DFT results

Calculations on Mg on Hf's site next to interstitial Li in monoclinic HfO2 (space group P21/c) with hybrid DFT (HSE06) (remark: the host may rearrange around Mg_Hf–Li_i(+1)) yield a (+/−) transition level above the valence band of 0.99 eV and a (+/−) transition level below the conduction band of 4.70 eV. Calculations on N on O's site in SrLaMgTaO6 (space group Pc) (site 2a at 0.5 0.03 0.71) with r²SCAN with HSE06 band edges (remark: further charges may be stable) yield a (3+/2+) triple donor level above the valence band of 1.08 eV, a (3+/2+) triple donor level below the conduction band of 4.72 eV, a (2+/0) transition level above the valence band of 1.71 eV, a (2+/0) transition level below the conduction band of 4.09 eV, a (0/−) acceptor level above the valence band of 2.09 eV and a (0/−) acceptor level below the conduction band of 3.71 eV. With hybrid DFT (HSE06), we obtain for a germanium-on-copper antisite (Ge_Cu) in Cu6BaGe2S8 (space group Pbcm) (site 8e at 0.44 0.59 0.55) a (+/0) donor level above the valence band of 0.91 eV, a (+/0) donor level below the conduction band of 1.18 eV, a (0/−) acceptor level above the valence band of 1.38 eV and a (0/−) acceptor level below the conduction band of 0.71 eV. Calculations on an aluminum-on-calcium antisite (Al_Ca) in Al2CaO4 (space group P2_1/m) with DD-RSH-CAM yield a (+/0) donor level above the valence band of 6.11 eV, a (+/0) donor level below the conduction band of 2.66 eV, a (0/−) acceptor level above the valence band of 6.46 eV, a (0/−) acceptor level below the conduction band of 2.31 eV, a (−/2−) double acceptor level above the valence band of 7.90 eV and a (−/2−) double acceptor level below the conduction band of 0.87 eV. With hybrid DFT (HSE06), we obtain for interstitial aluminum (Al_i) in AlAuTe2 (space group Ibam) (remark: further charges may be stable) a (3+/2+) triple donor level above the valence band of 0.08 eV, a (3+/2+) triple donor level below the conduction band of 1.32 eV, a (2+/+) double donor level above the valence band of 0.43 eV, a (2+/+) double donor level below the conduction band of 0.98 eV, a (+/0) donor level above the valence band of 1.37 eV and a (+/0) donor level below the conduction band of 0.04 eV. Calculations on Al on Zr's site next to Ga on Zr's site in monoclinic ZrO2 (space group P21/c) with hybrid DFT (HSE06) (remark: the host may rearrange around Al_Zr–Ga_Zr(+1)) yield a (+/0) donor level above the valence band of 0.53 eV and a (+/0) donor level below the conduction band of 4.68 eV. With DD-RSH-CAM, we obtain for an aluminum atom occupying a zinc lattice site (Al_Zn) in ZnCu2SiTe3S (space group Cm) a (+/0) donor level above the valence band of 1.27 eV and a (+/0) donor level below the conduction band of 0.02 eV. With hybrid DFT (HSE06), we obtain for a germanium atom occupying an arsenic lattice site (Ge_As) in As2SeS2 (space group P2_1/c) (site 4e at 0.29 0.67 0.98) a (+/0) donor level above the valence band of 0.44 eV, a (+/0) donor level below the conduction band of 1.36 eV, a (0/−) acceptor level above the valence band of 0.74 eV and a (0/−) acceptor level below the conduction band of 1.06 eV. With r²SCAN+rVV10 with HSE06 band edges, we obtain for the tellurium vacancy (V_Te) in BaTe2 (space group I4/mcm) a (0/−) acceptor level above the valence band of 1.08 eV and a (0/−) acceptor level below the conduction band of 0.04 eV. Calculations on P on Se's site in CsAsSe2 (space group Pbca) (site 8c at 0.02 0.63 0.72) with hybrid DFT (HSE06) (remark: further charges may be stable) yield a (0/−) acceptor level above the valence band of 0.82 eV and a (0/−) acceptor level below the conduction band of 1.18 eV. With hybrid DFT (HSE06), we obtain for a complex of the zinc vacancy and a sodium atom occupying a zinc lattice site (V_Zn–Na_Zn) in wurtzite ZnO (space group P6_3mc) a (2−/3−) triple acceptor level above the valence band of 1.83 eV and a (2−/3−) triple acceptor level below the conduction band of 0.71 eV. With hybrid DFT (HSE06), we obtain for a scandium-on-hafnium antisite (Sc_Hf) in HfScCuS4 (space group Imma) a (0/−) acceptor level above the valence band of 0.01 eV and a (0/−) acceptor level below the conduction band of 0.89 eV.